DFT results

* monoclinic Bi2FeGaO6 (C2/m): r²SCAN+U E_f -1.6 eV/atom
* Ag2Mn3F12 (C2): DFT (PBE) E_f -2.0 eV/atom
* Cu2InAlTe4 (I-4): r²SCAN+rVV10 E_f -0.4 eV/atom
* CaGdAg2Ge2 (P3m1): DFT (PBE) E_f -0.5 eV/atom
* rhombohedral LiCd9Ti4Cl26 (R3): r²SCAN+U+rVV10 E_f -1.5 eV/atom
* rhombohedral VTcCl6 (R-3): r²SCAN+U E_f -1.2 eV/atom
* monoclinic MgB2O4 (magnesium metaborate) (C2): r²SCAN0 E_f -2.8 eV/atom
* orthorhombic Na2AuO (Pnnm): r2SCAN meta-GGA E_f -1.0 eV/atom
* orthorhombic EuZrS3 (Pnma): r2SCAN meta-GGA E_f -2.1 eV/atom
* tetragonal Hf5Ni8Ir2Pt5 (P4/mmm): r2SCAN meta-GGA E_f -0.8 eV/atom
* orthorhombic AgHgSI (P222_1): r2SCAN meta-GGA E_f -0.2 eV/atom
* monoclinic NaGeVO5 (Cc): r2SCAN meta-GGA E_f -2.2 eV/atom
* CrMoO4 (P-421m): r2SCAN meta-GGA E_f -2.2 eV/atom
* hexagonal Ca2EuPt3P3 (P-62m): DFT (PBE) E_f -1.2 eV/atom
* rhombohedral Ca2N (calcium subnitride) (R-3m): r2SCAN meta-GGA E_f -0.9 eV/atom
* orthorhombic VFe (Cmmm): r2SCAN meta-GGA E_f 0.0 eV/atom
* tetragonal Sc2TeO6 (scandium tellurate) (P4_2/mnm): r2SCAN meta-GGA E_f -2.7 eV/atom
* tetragonal Sr3MnFeO7 (I4mm): r²SCAN+U E_f -2.5 eV/atom
* hexagonal YRu3Be2 (P6/mmm): DFT-LDA E_f -0.2 eV/atom
* LiPdSn2Bi2 (F222): DFT (PBE) E_f -0.2 eV/atom
* tetragonal K2MgCrF6 (I4/mmm): r²SCAN+U E_f -3.2 eV/atom
* KAg2BaO4 (P4/mmm): r2SCAN meta-GGA E_f -1.1 eV/atom
* tetragonal SnReF8 (P4/mmm): r²SCAN+rVV10 E_f -2.4 eV/atom
* monoclinic Na5Mn3O8 (C2): r²SCAN+U E_f -1.9 eV/atom
* B1 magnesium selenide: r²SCAN+rVV10 E_f -1.5 eV/atom; vs experiment: formation enthalpy = -272 kJ/mol, or -1.41 eV/atom (NaCl type (B1), 298 K)
* rhombohedral ZnFe2O4 (zinc iron oxide) (R3m): r2SCAN meta-GGA E_f -1.6 eV/atom; vs experiment: ZnFe2O4 (Fd-3m): formation enthalpy = -1171.6 kJ/mol, or -1.7347 eV/atom (298 K)
* cubic MnCoGe (F-43m): r2SCAN meta-GGA E_f -0.1 eV/atom
* orthorhombic K2MgI4 (Cmmm): r²SCAN+rVV10 E_f -1.4 eV/atom
* monoclinic BeMn(OH)4 (P2_1): DFT (PBE) E_f -1.4 eV/atom
* monoclinic RePSe (P2_1/c): r2SCAN meta-GGA E_f -0.3 eV/atom
* TlSbO3 (R-3): optB86b-vdW E_f -1.3 eV/atom
* orthorhombic CoAuSe2Br4 (Fdd2): r²SCAN+rVV10 E_f -0.3 eV/atom